Within PBEsol, Sr₂Pd₄Ga₃Al [P4̄m2] is found to have a density of states within about 0.4 eV of the Fermi level of 0.540 states/eV per atom.